Simulation summary

triclinic Bi2HgF12 (P-1) / r²SCAN+rVV10 / hole density-of-states effective mass 15 m0 / effective DOS N_v (T = 300 K) 1.4e+21 cm⁻³ / splitting of the top two valence bands 0.09 eV
TlPbPrBr6 (P-31c) / r²SCAN+rVV10 / splitting of the top two valence bands 0.15 eV